| compound | symmetry | system | functional | result |
|---|---|---|---|---|
| tetragonal MgIn2GeN4 | I-4, tetragonal | - | HSE06@PBE | calculated band-gap energy 1.9 eV |
| trigonal SrZn2Sb2 | P-3m1, trigonal | +3% biaxial strain in the (0001) plane | DFT (r2SCAN) | out-of-plane strain ε_⊥ for the (0001) orientation -2.058 % |